DFT results

1. ZrTi3Fe4 [P4/mmm], neutral Ti vacancy (site 3 of 3), 32-atom cell: r2SCAN-L (remark: doubtful) average DOS within approximately ±0.4 eV of the Fermi level 0.527 states/eV per atom
2. β-MoGe2 [I4/mmm], Cd substituting for Ge, 5.56% Cd: DFT (r2SCAN) average DOS within approximately ±0.4 eV of the Fermi level 0.311 states/eV per atom
3. Si8CGe7 [Pm], Ga-on-Si substitution (site 3 of 8), 1 in every 16 substituted: DFT-PBEsol average DOS within approximately ±0.4 eV of the Fermi level 0.151 states/eV per atom
4. Mg7AgSi4 [P-1], close pair: DFT (LDA) average DOS within approximately ±0.4 eV of the Fermi level 0.268 states/eV per atom
5. Zr3AlC [Cmcm], neutral C interstitial, 30-atom cell: hybrid DFT (HSE06) average DOS within approximately ±0.4 eV of the Fermi level 0.444 states/eV per atom
6. SrAu4CuGa2 [R-3m], Li-on-Cu substitution, 1 in every 4 substituted: DFT (r2SCAN) average DOS within approximately ±0.4 eV of the Fermi level 0.332 states/eV per atom
7. Ti10Ge3Si3 [Amm2], neutral Si vacancy (site 2 of 2), 32-atom cell: DFT-PBEsol average DOS within approximately ±0.4 eV of the Fermi level 0.843 states/eV per atom
8. La4SbTe7 [P-4m2]: WC (remark: doubtful) average DOS within approximately ±0.4 eV of the Fermi level 0.213 states/eV per atom
9. Ca2Cu4ZnGa3 [P-4m2], neutral missing Ga atom (5-fold site), 30 atoms per supercell: DFT (r2SCAN) average DOS within approximately ±0.4 eV of the Fermi level 0.448 states/eV per atom
10. Pd9SnPb2 [P-3m1]: SCAN+rVV10 average DOS within approximately ±0.4 eV of the Fermi level 0.447 states/eV per atom, Pd3Sn–Pd3Pb mixing energy (Pm-3m endmembers as reference) 1.761 meV atom⁻¹
11. CrIrCo2 [Cmcm], Cu-on-Co substitution, 1 in every 16 substituted: DFT (r2SCAN) (remark: doubtful) average DOS within approximately ±0.4 eV of the Fermi level 0.722 states/eV per atom, spin polarisation of the electronic states near the Fermi level -56.74 %, total magnetization of the cell 5.682 Bohr magnetons, largest on-site spin moment 2.878 Bohr magnetons
12. ordered Sn0.5Ge0.4375Si0.0625 [P1], Al-on-Ge substitution (site 6 of 7), 1 in every 14 substituted: HISS average DOS within approximately ±0.4 eV of the Fermi level 0.108 states/eV per atom